Simulation summary

Q: What does r²SCAN+rVV10 with HSE06 band edges give for a substitutional manganese impurity at the antimony site (MnSb) in Sb2S3 (diantimony trisulfide) (C2/m) (4i position, fractional coordinates 0.25, 0, 0.68)?
A: The unpaired electrons (charge +1) is 3, the unpaired electrons (charge 0) is 4, the unpaired electrons (charge -1) is 5, the unpaired electrons (charge -2) is 4 and the unpaired electrons (charge -3) is 5.

Task: estimate the r2SCAN result for Au and Cu on each other's sites in CuAuSn (I4/mmm) (charge: 0).
Answer: energy to exchange two nearby atoms 0.40 eV

Task: estimate the r2SCAN result for the (101) face of Ge2 Pd1 Si1 Sr1 (I4mm) (a half-occupied layer of Sr termination above Ge and Si).
Answer: work function 2.79 eV

Task: estimate the r2SCAN result for a neutral vacant ruthenium site (VRu) in Heusler Ru2MnGa (Fm-3m) (Ru-rich).
Answer: unrelaxed formation energy 2.00 eV and change of net moment 0.5 μB